Computed values

| formula | system | theory | remark | result |
|---|---|---|---|---|
| tetragonal (P42/nmc) HfO2 with Ce on 6.25% of the cation sites | clamped to the polar phase's (111) plane at -3% biaxial strain, in its own lowest orientation, one quasi-random Hf30Ce2O64 cell | r2SCAN+rVV10 | the tetragonal cell is distorted, and is tetragonal only on average | ECN of Ce 6.9; mean bond length at Ce sites 2.279 Å; ECN of Hf 6.4; mean bond length at Hf sites 2.124 Å; ECN of O 3.3; mean bond length at O sites 2.133 Å |
| polar orthorhombic (Pca21) Hf0.5Zr0.5O2 with Ce on 12.5% of the cation sites | (111) film at +2% biaxial strain, one quasi-random Hf14Zr14Ce4O64 cell | r2SCAN+rVV10 | - | ECN of Ce 6.7; mean bond length at Ce sites 2.282 Å; ECN of Hf 6.7; mean bond length at Hf sites 2.147 Å; ECN of Zr 6.6; mean bond length at Zr sites 2.156 Å |
| monoclinic (P21/c) Hf0.5Zr0.5O2 with Ce on 6.25% of the cation sites | stress-free, one quasi-random Hf15Zr15Ce2O64 cell | r2SCAN+rVV10 | - | ECN of Ce 6.7; mean bond length at Ce sites 2.250 Å; ECN of Hf 6.7; mean bond length at Hf sites 2.131 Å; ECN of Zr 6.7; mean bond length at Zr sites 2.144 Å |
| tetragonal (P42/nmc) ZrO2 doped with 12.5 at.% Ce (cation basis) | polar-phase (111) in-plane lattice, ε∥ = +2%, this phase in its lowest-energy epitaxial orientation, single quasirandom Zr28Ce4O64 supercell | r2SCAN+rVV10 | the tetragonal cell is distorted, and is tetragonal only on average | ECN of Ce 7.3; mean bond length at Ce sites 2.303 Å; ECN of Zr 6.3; mean bond length at Zr sites 2.147 Å; ECN of O 3.2; mean bond length at O sites 2.163 Å |
| tetragonal (P42/nmc) HfO2 doped with 12.5 at.% Ce (cation basis) | polar-phase (001) in-plane lattice, ε∥ = 0%, this phase in its lowest-energy epitaxial orientation, single quasirandom Hf28Ce4O64 supercell | r2SCAN+rVV10 | the tetragonal cell is distorted, and is tetragonal only on average | ECN of Ce 7.5; mean bond length at Ce sites 2.304 Å; ECN of Hf 6.4; mean bond length at Hf sites 2.128 Å; ECN of O 3.3; mean bond length at O sites 2.147 Å |
| cerium-doped Hf0.25Zr0.75O2, monoclinic P21/c polymorph, 6.25% cation-site doping | 0 GPa, Zr23Hf7Ce2O64 quasirandom supercell, single configuration | r2SCAN+rVV10 | - | ECN of Ce 6.7; mean bond length at Ce sites 2.251 Å; ECN of Zr 6.7; mean bond length at Zr sites 2.145 Å; ECN of Hf 6.7; mean bond length at Hf sites 2.132 Å |
| tetragonal (P42/nmc) HfO2 doped with 9.38 at.% Ce (cation basis) | 0 GPa, Hf29Ce3O64 quasirandom supercell, single configuration | r2SCAN+rVV10 | - | ECN of Ce 7.7; mean bond length at Ce sites 2.300 Å; ECN of Hf 6.6; mean bond length at Hf sites 2.143 Å; ECN of O 3.4; mean bond length at O sites 2.157 Å |
| Y–Ce co-doped polar o-phase Hf0.5Zr0.5O2 (Pca2_1) with Y on 6.25% and Ce on 3.12% of cation sites, compensated by vacancies on 1.56% of O sites | 0 GPa, Zr15Hf14Y2CeO63 quasirandom supercell, single configuration | r2SCAN+rVV10 | - | ECN of Ce 6.4; mean bond length at Ce sites 2.269 Å; ECN of O 3.4; mean bond length at O sites 2.145 Å |
| t-phase (P42/nmc) Hf0.5Zr0.5O2 with Al and Ce dopants on 6.25% and 3.12% of the cation sites and compensating vacancies on 1.56% of the O sublattice | 0 GPa, Zr15Hf14Al2CeO63 quasirandom supercell, single configuration | r2SCAN+rVV10 | the tetragonal cell is distorted, and is tetragonal only on average | ECN of Ce 7.3; mean bond length at Ce sites 2.301 Å; ECN of O 3.1; mean bond length at O sites 2.109 Å |
| cerium-doped Hf0.5Zr0.5O2, orthorhombic, space group Pbcn (No. 60), 3.12% cation-site doping | 0 GPa, Zr16Hf15CeO64 quasirandom supercell, single configuration | r2SCAN+rVV10 | - | ECN of Ce 5.8; mean bond length at Ce sites 2.231 Å; ECN of Hf 5.8; mean bond length at Hf sites 2.083 Å; ECN of Zr 5.8; mean bond length at Zr sites 2.096 Å |
| antipolar orthorhombic (Pbca) Hf0.5Zr0.5O2 with Al on 12.5% of the cation sites, Ce on 6.25% of the cation sites and compensating vacancies on 3.12% of the O sites | stress-free, one quasi-random Hf13Zr13Al4Ce2O62 cell | r2SCAN+rVV10 | - | ECN of Ce 6.8; mean bond length at Ce sites 2.287 Å; ECN of O 3.2; mean bond length at O sites 2.105 Å |
| tetragonal P42/nmc phase of ZrO2 with 6.25% Ce on cation sites, the dopants filling neighbouring cation planes one after another, planes normal to the polar phase's c axis | Zr30Ce2O64 cell at its equilibrium lattice parameters | r2SCAN+rVV10 | - | ECN of Ce 7.7; mean bond length at Ce sites 2.296 Å; ECN of Zr 6.7; mean bond length at Zr sites 2.158 Å; ECN of O 3.4; mean bond length at O sites 2.166 Å |
| tetragonal (P42/nmc) ZrO2 with Ce on 6.25% of the cation sites | stress-free, one quasi-random Zr30Ce2O64 cell | r2SCAN+rVV10 | - | ECN of Ce 7.6; mean bond length at Ce sites 2.292 Å; ECN of Zr 6.7; mean bond length at Zr sites 2.159 Å; ECN of O 3.4; mean bond length at O sites 2.166 Å |
| tetragonal (P42/nmc) Hf0.5Zr0.5O2 doped with 6.25 at.% Ce (cation basis) | polar-phase (001) in-plane lattice, ε∥ = -1%, this phase in its lowest-energy epitaxial orientation, single quasirandom Hf15Zr15Ce2O64 supercell | r2SCAN+rVV10 | - | ECN of Ce 7.6; mean bond length at Ce sites 2.285 Å; ECN of Hf 6.6; mean bond length at Hf sites 2.135 Å; ECN of Zr 6.8; mean bond length at Zr sites 2.153 Å |
| t-phase (P42/nmc) Hf0.5Zr0.5O2 with La and Ce dopants on 6.25% and 3.12% of the cation sites and compensating vacancies on 1.56% of the O sublattice | 0 GPa, Zr15Hf14La2CeO63 quasirandom supercell, single configuration | r2SCAN+rVV10 | - | ECN of Ce 6.9; mean bond length at Ce sites 2.298 Å; ECN of O 3.4; mean bond length at O sites 2.163 Å |
| SrCeO3 with the perovskite structure | fully relaxed, space group Pnma | r2SCAN+rVV10 | not checked against measurements | ECoN(Ce) 6; largest Ce displacement magnitude u_max from ideal positions 0.00 Å; largest O displacement magnitude u_max from ideal positions 0.72 Å |
| antipolar o-Hf0.25Zr0.75O2 (Pbca) with Ce substituted at 3.12% of the cation sites | 0 GPa, Zr24Hf7CeO64 quasirandom supercell, single configuration | r2SCAN+rVV10 | - | ECN of Ce 6.8; mean bond length at Ce sites 2.262 Å; ECN of Zr 6.8; mean bond length at Zr sites 2.150 Å; ECN of Hf 6.9; mean bond length at Hf sites 2.138 Å |
| tetragonal (P42/nmc) HfO2 with Ce on 25% of the cation sites | stress-free, one quasi-random Hf24Ce8O64 cell | r2SCAN+rVV10 | the tetragonal cell is distorted, and is tetragonal only on average | ECN of Ce 7.6; mean bond length at Ce sites 2.311 Å; ECN of Hf 6.4; mean bond length at Hf sites 2.134 Å; ECN of O 3.3; mean bond length at O sites 2.171 Å |
| antipolar o-HfO2 (Pbca) with Ce substituted at 37.5% of the cation sites | 0 GPa, Hf20Ce12O64 quasirandom supercell, single configuration | r2SCAN+rVV10 | - | ECN of Ce 6.9; mean bond length at Ce sites 2.286 Å; ECN of Hf 6.8; mean bond length at Hf sites 2.147 Å; ECN of O 3.3; mean bond length at O sites 2.186 Å |
| Y–Ce co-doped polar o-phase Hf0.5Zr0.5O2 (Pca2_1) with Y on 12.5% and Ce on 6.25% of cation sites, compensated by vacancies on 3.12% of O sites | 0 GPa, Hf13Zr13Y4Ce2O62 quasirandom supercell, single configuration | r2SCAN+rVV10 | the polar phase is strongly distorted; a more distorted form of the stress-free polar phase is lower | ECN of Ce 7.1; mean bond length at Ce sites 2.294 Å; ECN of O 3.4; mean bond length at O sites 2.158 Å |
| antipolar o-HfO2 (Pbca) with Ce substituted at 3.12% of the cation sites | 0 GPa, Hf31CeO64 quasirandom supercell, single configuration | r2SCAN+rVV10 | - | ECN of Ce 6.8; mean bond length at Ce sites 2.258 Å; ECN of Hf 6.9; mean bond length at Hf sites 2.135 Å; ECN of O 3.4; mean bond length at O sites 2.136 Å |